Computed values

[AM05] LaScO3 (space group R3c) (remark: doubtful: the cell and its end members may not have kept one structure): mixing energy relative to La2O3 and Sc2O3 in the R-3c structure = -86.51 meV/atom